Computed values

When ZnSc2Al2O7 [R3m, no. 160] is calculated with r2SCAN, the mean atomic volume is 11 Å³/atom.

When CaAu5 [F-43m] is calculated with r2SCAN+rVV10, the mean atomic volume is 19 Å³/atom.

When YZrSb [P4/nmm, no. 129] is calculated with PBE, the mean atomic volume is 26 Å³/atom.

When SrAl2 [P4/nmm, no. 129] is calculated with r2SCAN, the mean atomic volume is 26 Å³/atom.

When CoRhO2(OH)2 [Pm, no. 6] is calculated with r2SCAN+rVV10, the mean atomic volume is 7 Å³/atom.

We ran r2SCAN on NaGa2F7 [P1, no. 1] and found that its mean atomic volume is 13 Å³/atom.

When Zr2Sb2S7 [C2/m, no. 12] is calculated with r2SCAN+rVV10, the mean atomic volume is 25 Å³/atom.

When LiGdO2 [R-3m, no. 166] is calculated with r2SCAN, the mean atomic volume is 12 Å³/atom.